Simulation summary

We ran r2SCAN+rVV10 on Ni8Bi8SI2 (Pmmn) and found that its magnetization M is 0.00 Bohr magnetons per atom.

When (H3O)UVO6 (P2_1/c) is calculated with r2SCAN+rVV10, the D_calc is 4.92 g/cc, the energy above the convex hull of competing phases is 12 meV/atom and the energy of cohesion is 5.36 eV per atom.